r2SCAN+rVV10 predicts that initially bare Pd(110), after adsorbing 9.3 Cl per nm² (0.86 nm² cell) (remark: a rebuilt layer, which a real surface needn't reach; from a provisional projection; its electronic state is in doubt; r2SCAN+rVV10's magnetism here may be an artefact) has a mean ICOHP per Cl-Pd bond, added Cl with 2 Pd neighbors of -2.09 eV and a mean Cl-Pd bond order (ICOBI) for added Cl bonded to 2 Pd of 0.33.